{"formula": "Mo(110), with half a layer of O in threefold hollows (2×1)", "case": "surface Mo atom (bonded to O and 10 Mo, and to Cl of the adsorbate; 1.1 Å below the adsorbate-free surface's top heavy atom; one of 2 alike) beside intact adsorbed TaCl5, coverage 0.89 per nm²", "xc": "r2SCAN+rVV10", "remark": "at best metastable, as a reacted form is lower", "bond length d(Mo-O) [angstrom]": 2.05, "minimum bond distance r_min(Mo–Mo) [angstrom]": 2.63, "maximum bond distance r_max(Mo–Mo) [angstrom]": 3.18, "length of the Mo-Cl bond to the adsorbed species [angstrom]": 2.65}